Computed values

formula, space group, functional, remark, mean Fermi velocity ⟨vF⟩ [10⁵ m/s]
MgSn, Pm-3m, PBEsol, doubtful, 13.04
Al2CaSb, P4/mmm, PBEsol, doubtful, 7.055